First-principles data

Fe₂Ir₂Rh₂Pt₃ (Cm) / TM (remark: not the ground state; doubtful: it includes the strain energy of another functional's geometry) / formation energy referenced to the C2/m phases of Fe₂Ir₄Pt₃ and Fe₂Rh₄Pt₃: -0.564 meV atom⁻¹